First-principles data

interstitial In in amorphous Ti₃₇Al₂₇C₃₆, relaxed from the largest voids, mean over sites by RPBE on r2SCAN geometries (remark: the same calculation in r2SCAN missed its lab check; a learned potential made the glass; other atoms move most in some hops; an estimate, as the glass settled further at some sites; single hops understate the barrier to diffusion) -> solution energy at the transition state of the lowest-barrier hop (bulk In reference) 2.58 eV
interstitial Al in amorphous Ta₄₀W₃₅Si₂₅, relaxed from the largest voids, mean over sites by RPBE on r2SCAN geometries (remark: the same calculation in r2SCAN missed its lab check; a learned potential made the glass; some hops end in hardly any well; other atoms move most in some hops; some hops don't start from their lowest state; an estimate, as the glass settled further at some sites; the glass settled further at some sites; single hops understate the barrier to diffusion) -> solution energy at the transition state of the lowest-barrier hop (bulk Al reference) 1.82 eV
interstitial Mg in amorphous TiN, relaxed from the largest voids, mean over sites by RPBE on r2SCAN geometries (remark: the same calculation in r2SCAN missed its lab check; a learned potential made the glass; an estimate, as the glass settled further at some sites; single hops understate the barrier to diffusion) -> solution energy at the transition state of the lowest-barrier hop (bulk Mg reference) 1.97 eV
interstitial Nb in amorphous Cu₅₀Ta₅₀, relaxed from the largest voids, mean over sites by DFT (r2SCAN) (remark: not checked against measurements; a learned potential made the glass; some hops end in hardly any well) -> solution energy at the transition state of the lowest-barrier hop (bulk Nb reference) 2.06 eV